Simulation summary

According to DFT (PBE), the (10-10) surface of YAl2N3 (P-3m1) (8.1 Å film) has a work function of 3.92 eV.

According to DFT (PBE), the (111) facet of Ru (Fm-3m, No. 225) (slab thickness = 8.8 Å) has a work function of 4.91 eV. As measured, Ru (hcp, P63/mmc) has a work function of 4.71 eV (298 K).